Simulation summary

Calculations on InAlSe2 (No. 59) (2:2 superlattice) with MS-B86bl yield an enthalpy of formation of -0.52 eV atom⁻¹.
Calculations on InGaAsSb (P2221) with PBEsol+D3 (remark: doubtful: it includes the strain energy of another functional's geometry) yield an enthalpy of formation of -0.14 eV atom⁻¹.
With DFT (PBEsol), we obtain for CdTlAu2Sc4 (No. 123) (1:1 superlattice) an enthalpy of formation of -0.59 eV atom⁻¹.
With DFT-LDA, we obtain for PtNi3 (No. 139) an enthalpy of formation of -0.06 eV atom⁻¹.
Calculations on NiCuNb (No. 28) (2:2 superlattice) with DFT-LDA (remark: doubtful: it includes the strain energy of another functional's geometry) yield an enthalpy of formation of -0.04 eV atom⁻¹.
With DFT (PBEsol), we obtain for RhIrV2 (No. 65) (1:1 superlattice) an enthalpy of formation of -0.47 eV atom⁻¹.
Calculations on Cd2Pb4Se3S3 (No. 47) (1:1 superlattice) with DFT-LDA (remark: doubtful: it includes the strain energy of another functional's geometry) yield an enthalpy of formation of -0.58 eV atom⁻¹.
With SevenNet-0 (machine-learned potential), we obtain for La2BaO2 (No. 139) an enthalpy of formation of -2.33 eV atom⁻¹.